DFT results

Q: What does rev-vdW-DF2 give for triclinic YAsS4 in P-1 (remark: doubtful)?
A: The hole mass (harmonic mean over directions) is 1.601 m_e.

Q: What does optB88-vdW give for a sheet of HfS2 in R-3m (3 layers)?
A: The hole mass (harmonic mean over directions) is 0.272 m_e.

Task: estimate the r²SCAN result for Ca2AlGaAs2O2 in Cm.
Answer: hole mass (harmonic mean over directions) 0.288 m_e and energy of mixing from CaAlAsO and CaGaAsO in the P63mc structure 1.082 meV/atom

Task: estimate the r²SCAN result for monoclinic ZnCd5Be2S4Te4 in Cm.
Answer: hole mass (harmonic mean over directions) 0.308 m_e and energy of mixing from Cd3BeS2Te2 and Zn3BeS2Te2 in the Pm structure -9.914 meV/atom

Q: What does LAK give for trigonal HfMo2O8 in P-3m1?
A: The hole mass (harmonic mean over directions) is 2.561 m_e.

Task: estimate the mTASK result for CaBiSbO6 in P312.
Answer: hole mass (harmonic mean over directions) 3.997 m_e

Q: What does GGA-PBEsol give for Pb2Ge8Se3STe6 in Cm?
A: The hole mass (harmonic mean over directions) is 0.092 m_e and the energy of mixing from PbGe4S2Te3 and PbGe4Se2Te3 in the Cm structure is 1.305 meV/atom.

Q: What does mBJ give for orthorhombic LiBa2Sr2Bi3O12 in Fmmm?
A: The hole mass (harmonic mean over directions) is 1.392 m_e.

Q: What does r²SCAN give for monoclinic Sr2SnSbP in Cm?
A: The hole mass (harmonic mean over directions) is 0.273 m_e and the energy of mixing from Sr2SnSb2 and Sr2SnP2 in the Cmc21 structure is 28.42 meV/atom.

Q: What does r2SCAN+D3(BJ) give for a sheet of ScOBr in Pmmn (2 layers)?
A: The hole mass (harmonic mean over directions) is 1.129 m_e.

Task: estimate the HISS result for trigonal Mg2MnI6 in P-31m (remark: doubtful).
Answer: hole mass (harmonic mean over directions) 1.171 m_e

Q: What does r²SCAN give for monoclinic Sc2CuAgO4 in C2/m?
A: The hole mass (harmonic mean over directions) is 1.368 m_e and the energy of mixing from ScCuO2 and ScAgO2 in the P63/mmc structure is 14.33 meV/atom.

Q: What does r2SCAN+D3(BJ) give for trigonal SiGeBi2Te6 in P31m?
A: The hole mass (harmonic mean over directions) is 0.601 m_e, the shear modulus (Hill average) is 12.66 GPa, the Young's modulus (Hill average) is 32.06 GPa, the energy of mixing from SiBiTe3 and GeBiTe3 in the P-31m structure is 0.002 meV/atom and the Poisson's ratio (Hill average) is 0.266.

Q: What does AM05 give for monoclinic BaCuAgO2 in C2/c?
A: The hole mass (harmonic mean over directions) is 0.784 m_e and the energy of mixing from BaCu2O2 and BaAg2O2 in the I41/amd structure is -8.584 meV/atom.

Q: What does LDA give for tetragonal Na2CdTiO4 in I-4?
A: The hole mass (harmonic mean over directions) is 2.714 m_e.

Q: What does GGA-PBEsol give for monoclinic Mg2ZnHgSSe3 in Pm?
A: The hole mass (harmonic mean over directions) is 0.247 m_e, the shear modulus (Hill average) is 17.18 GPa, the Young's modulus (Hill average) is 46.64 GPa, the highest zone-centre vibration of the computed cell is 336.6 cm⁻¹, the energy of mixing from Mg3HgSSe3 and Zn3HgSSe3 in the Pm structure is -8.486 meV/atom and the Poisson's ratio (Hill average) is 0.357.

Q: What does HSE give for monoclinic Cs4IrS4 in C2/m (remark: not the ground state)?
A: The hole mass (harmonic mean over directions) is 2.539 m_e and the largest spin moment on one atom is 1.448 μB.

Task: estimate the r²SCAN result for Pt2SSe2Te in P21.
Answer: hole mass (harmonic mean over directions) 0.729 m_e

Task: estimate the rVV10 result for a sheet of FeC6Sn2N6 in P-3 (2 layers) (remark: doubtful).
Answer: hole mass (harmonic mean over directions) 2.685 m_e

Task: estimate the SG4 result for monoclinic NaTaBr6 in C2/m (remark: doubtful).
Answer: hole mass (harmonic mean over directions) 2.323 m_e

Task: estimate the r2SCAN+D3(BJ) result for a nanosheet of trigonal Ca2In2S5 in P-3m1 (thickness 1 layer).
Answer: hole mass (harmonic mean over directions) 0.530 m_e

Task: estimate the LDA result for triclinic Ag4Al3GaSe8 in P1.
Answer: hole mass (harmonic mean over directions) 0.341 m_e

Task: estimate the mTASK result for monoclinic AgZnGaTe3 in Cm.
Answer: hole mass (harmonic mean over directions) 0.607 m_e

Q: What does rVV10 give for a nanosheet of trigonal GeGaSbSe in P3m1 (thickness 1 layer)?
A: The hole mass (harmonic mean over directions) is 0.120 m_e.